Simulation summary

With DFT (PBEsol), we obtain for Sc2Te3 (space group Fddd) (+1.5% biaxial strain in the (100) plane) an energy relative to the unstrained structure of 3.165 meV atom⁻¹ and a mean in-plane stress (negative in compression) of 1.155 GPa.

Calculations on Hg₃Zn₃Se₄Te₂ (space group Cm) (+0.8% (100) biaxial strain) with DFT (r2SCAN) yield an energy relative to the unstrained structure of 0.739 meV atom⁻¹ and a mean in-plane stress (negative in compression) of 0.566 GPa.

With DFT (PBEsol), we obtain for YTaO₄ (space group Cmc2₁) (uniaxial [001] strain of +3%, laterally clamped) an energy relative to the unstrained structure of 7.720 meV atom⁻¹ and a uniaxial stress (+ tensile, − compressive) of 6.569 GPa.

Calculations on Ni₅CuGa₄ (space group P4/mmm) (-0.8% (001) biaxial strain) with PET-OMAD-S (machine-learned potential) yield an energy relative to the unstrained structure of 0.381 meV atom⁻¹ and a mean in-plane stress (negative in compression) of -0.589 GPa.

With EAM (force field), we obtain for Ni₃Fe (space group Pmmn) (-3% equibiaxial strain in (001), other strain components zero) an energy relative to the unstrained structure of 21.25 meV atom⁻¹ and a mean in-plane stress (negative in compression) of -10.72 GPa.

Calculations on In₂CO (space group R3̄m) (+0.8% (0001) biaxial strain) with PET-MAD-S 1.6 (machine-learned potential) yield an energy relative to the unstrained structure of 1.408 meV atom⁻¹ and a mean in-plane stress (negative in compression) of 1.938 GPa.

Calculations on K₂BaIrO₄ (space group I4̄m2) (+2% equibiaxial strain in (001), other strain components zero) with MACE-MPA-0 (machine-learned potential) yield an energy relative to the unstrained structure of 6.565 meV atom⁻¹ and a mean in-plane stress (negative in compression) of 2.747 GPa.

Calculations on Lu2SSe2 (space group Immm) (+1% uniaxial strain along [001]) with SevenNet-0 (machine-learned potential) yield an energy relative to the unstrained structure of 0.344 meV atom⁻¹ and a uniaxial stress (+ tensile, − compressive) of 0.396 GPa.

With PET-MAD-S 1.6 (machine-learned potential), we obtain for Zn₂In₂GaGe (space group P1) (-1.6% (001) biaxial strain) (remark: doubtful) an energy relative to the unstrained structure of 2.759 meV atom⁻¹ and a mean in-plane stress (negative in compression) of -1.363 GPa.

Calculations on In₆AlSb₇ (space group R3m) (uniaxial [11̄00] strain of +1.5%, laterally clamped) with DFT (r2SCAN) yield an energy relative to the unstrained structure of 1.887 meV atom⁻¹ and a uniaxial stress (+ tensile, − compressive) of 1.173 GPa.

With PET-OMat-S (machine-learned potential), we obtain for γ′-TiCo₃ (+1.5% strain applied along the [111] axis) an energy relative to the unstrained structure of 2.485 meV atom⁻¹ and a uniaxial stress (+ tensile, − compressive) of 4.626 GPa.

With MACE-MPA-0 (machine-learned potential), we obtain for Sn₃Ge₂Si₇ (space group P3m1) (+2% (112̄0) biaxial strain) an energy relative to the unstrained structure of 7.496 meV atom⁻¹ and a mean in-plane stress (negative in compression) of 2.401 GPa.